Computed values

Crystal & System & Method & Remark & Isotropic hyperfine parameter a for ¹¹B [MHz] & A$_{dip}$(¹¹B) (A∥ = A$_{iso}$ + 2A_dip) [MHz] \\
\hline
c-BN & Va$_\text{N}$-Va$_\text{B}$ pair, charge -1, spin 1/2, about Cs symmetry, nucleus: B with 4 N at 1.48 to 1.60 Å, 3.04 Å from the atom with the most spin, mean of 2 alike & r2SCAN on HSE06 geometries & in a test radical the isotropic part was over 25% off the all-electron value & -4.73 & 0.67 \\